When the etch step (*O)2GeF2 + HF(g) → (*O)GeF3 + *OH (HF breaking the Ge-O back bond; once the site has reacted with 1 HF; Ge in place of the reacting Si atom) on α-cristobalite SiO2(101) with 4.9 single silanols per nm² (1.63 nm² cell) is calculated with transition-state theory on RPBE//r²SCAN+rVV10 (remark: r2SCAN+rVV10 missed its lab check on barriers), the log10 of the rate of passage through the TS in s⁻¹ per free site from the gas-phase reactant at 1 Torr and 25 °C is -9.3, the log10 of the rate of passage through the TS in s⁻¹ per free site from the gas-phase reactant at 1 Torr and 250 °C is -4.5, the log10 of the rate of passage through the TS in s⁻¹ per free site from the gas-phase reactant at 1 Torr and 600 °C is -1.9, the log10(k/s⁻¹) for barrier crossing from the adsorbed state at 25 °C is -3.5, the log10(k/s⁻¹) for barrier crossing from the adsorbed state at 250 °C is 3.3 and the log10(k/s⁻¹) for barrier crossing from the adsorbed state at 600 °C is 6.8.
When an O atom (bonded to 2 In and 1 Zn at 1.95 to 2.09 Å) in amorphous InGaZnO4 of low density (4.75 g/cm³) (defect-free, quenched sample 4) is calculated with LAK on r²SCAN geometries (remark: such values missed their lab check; a learned potential made the glass), the nuclear quadrupole coupling constant C_Q of ¹⁷O is 5.05 MHz.
We ran r²SCAN ΔSCF on HSE06 geometries on the mean line of the regular O atoms inside the amorphous SiO2 on the channel's lower face in a stack of HfO2/SiO2 on Si0.75Ge0.25(001) strained to Si (remark: one small model of the interface; the alloy is an ordered stand-in; includes this model's interface dipole) and found that its oxygen 1s core-electron binding energy (ref. Si0.75Ge0.25 VBM, single-line experimental calibration) is 532.57 eV.
When SiMe3(OEt) adsorbed on bare Ru(0001) (coverage 0.99 per nm², reacted: split into SiC4H11O (on Ru) and CH3 (on Ru), 1 Si-C bond opened) is calculated with rev-vdW-DF2 (remark: the same calculation in r2SCAN+rVV10 missed its lab check; other products may be lower), the reactive chemisorption energy, gas-phase reference (negative = exothermic) is -1.50 eV.